G0W0@ωB97X-D3(BJ)//ωB97X-D3(BJ) gives gaseous AsH(NH2) (name: amidohydridoarsenic) (remark: not checked against measurements) an E<sub>B</sub> of occupied level 1 (numbered from the HOMO, degenerate levels grouped) of 7.7 eV, an E<sub>B</sub> of occupied level 2 (numbered from the HOMO, degenerate levels grouped) of 10.3 eV, an E<sub>B</sub> of occupied level 3 (numbered from the HOMO, degenerate levels grouped) of 10.8 eV, an E<sub>B</sub> of occupied level 4 (numbered from the HOMO, degenerate levels grouped) of 11.0 eV, an E<sub>B</sub> of occupied level 5 (numbered from the HOMO, degenerate levels grouped) of 11.6 eV and an E<sub>B</sub> of occupied level 6 (numbered from the HOMO, degenerate levels grouped) of 13.8 eV. rev-vdW-DF2 gives the band of the skeletal bend at C bonded to three C and N (mixed with the skeletal bend at SiH2 bonded to N and O; the 3rd highest in wavenumber of 3 such; one mode per cell) at the reacting site before the step O-H* + O-SiH2(NHtBu)* → (O)2SiH2* + tBuNH2 (earlier: SiH2(NHtBu)2 binds at O-H and loses NHtBu as tBuNH2) on a-InGaZnO<sub>4</sub> surface at a coverage of 6.9 OH/nm² (simulation cell of 1.2 nm²) (remark: such values missed their lab check in r2SCAN+rVV10; one small patch, and a learned potential made the glass) an ω<sub>harm</sub> of 327 1/cm. DFT-r2SCAN predicts that vacancy-mediated migration of bismuth in W (tungsten) [Pm-3n] (substitutional on the W site, paired with V_W) (remark: this method missed its lab check on differences between solutes) has a Q with thermal equilibrium vacancies of 6.01 eV and an E<sub>a</sub> for diffusion at constant c<sub>v</sub> of 2.24 eV. DFT-HSE06 predicts that magnesium-site sodium next to magnesium-site sodium in MgO (magnesia) [Fm-3m] (charge 0, spin 1, about D2h symmetry, nucleus: Na with 6 O at 2.20 to 2.30 Å, part of the defect, 2.3 Å from the atom with the most spin, mean of 2 alike) (remark: HSE06, which gave the structure, may spread the hole too far; the isotropic part lacks core polarization) has a ²³Na isotropic hyperfine coupling constant of -6.19 MHz and an anisotropic HFCC b for Na-23 (A<sub>parallel</sub> = a + 2b) of -1.49 MHz. transition-state theory on rev-vdW-DF2//r²SCAN+rVV10 predicts that the reaction O-H* + TiCl4 → O-TiCl3* + HCl (first ligand exchange) on a-Al<sub>2</sub>O<sub>3</sub> surface, OH coverage 7.2 nm⁻² (surface supercell of 1.11 nm²) (remark: r2SCAN+rVV10 missed its lab check on barriers; a lower path may exist; one patch of a glass that a learned potential made; other bonds change too) has a log10 k (s⁻¹) for barrier crossing from the adsorbed state, 100 °C of 7.4, a log10 k (s⁻¹) for barrier crossing from the adsorbed state, 200 °C of 8.6, a log10 k (s⁻¹) for barrier crossing from the adsorbed state, 300 °C of 9.4 and a log10 k (s⁻¹) for barrier crossing from the adsorbed state, 400 °C of 10.0. transition-state theory with Eckart tunneling on ωB97M-V//ωB97X-D3(BJ) predicts that the gas-phase protolysis Sc(Me-amd)Cp2 + CH3OH → Sc(Me-amd)(CH3O)Cp + CpH (Me-amd: N,N'-dimethylacetamidinate) (remark: this method missed its lab check on rates) has a log10 of the ratio of reaction rate to collision rate at 100 °C in the high-pressure limit of -11.9, a log10 of the ratio of reaction rate to collision rate at 200 °C in the high-pressure limit of -10.7, a log10 of the ratio of reaction rate to collision rate at 300 °C in the high-pressure limit of -9.9 and a log10 of the ratio of reaction rate to collision rate at 400 °C in the high-pressure limit of -9.3. transition-state theory on RPBE with PBEsol's prefactor predicts that a single Ge adatom on Pd(100) (remark: the same calculation in r2SCAN+rVV10 missed its lab check on barriers; the program warned about an electronic state; the slab's magnetism may be an artefact) has a jump rate per path along the easiest diffusion direction at 25 °C of 4.1e-06 s⁻¹, a jump rate per path along the easiest diffusion direction at 100 °C of 0.017 s⁻¹, a jump rate per path along the easiest diffusion direction at 250 °C of 240 s⁻¹ and a jump rate per path along the easiest diffusion direction at 400 °C of 48000 s⁻¹. RPBE//r²SCAN+rVV10 predicts that the ligand transfer F* + TiCl4 → Cl* + TiFCl3, which hands Cl to a top Ga atom (originally bonded to 3 N and 3 F) on GaN(0001):F (3 F per 4 top Ga) (cell area 1.40 nm²) (remark: r2SCAN+rVV10 missed its lab check on barriers; a higher saddle may lie on the way; a lower path may exist; other bonds change too; the polar slab has an unscreened field; the saddle may be that of another motion) has an energy barrier from the adsorbed state of 0.24 eV, a transition-state energy relative to the separated reactants of -0.29 eV and a reverse activation energy from the adsorbed products of 0.21 eV.